{"formula": "orthorhombic CoGeH3", "sg": "Cmcm", "case": "pressure: 4 GPa", "xc": "r2SCAN+rVV10", "atomic volume [Å3/atom]": 8}
{"formula": "orthorhombic Cd2Sn2S3Te", "sg": "Pmmm", "case": "pressure: 2 GPa", "xc": "DFT-PBE", "electronic DOS in a window of about ±0.2 eV centered on the Fermi energy [states/eV per atom]": 0.199}
{"formula": "cubic TaNiSi", "sg": "F-43m", "xc": "SevenNet-0 (machine-learned potential)", "longitudinal wave velocity of the polycrystalline aggregate [km/s]": 4.467, "transverse wave speed cT in a polycrystalline solid [km/s]": 1.726, "elastic-constant Debye temperature TD [K]": 236.9}
{"formula": "In3P2Sb", "sg": "Imm2", "case": "+2.25% shear strain between [010] and [100]", "xc": "DFT-PBEsol", "mean nearest-neighbour distance [Å]": 2.588, "shortest P–neighbor distance in the first coordination shell [Å]": 2.551, "longest P–X distance (X = first-shell neighbor) [Å]": 2.580}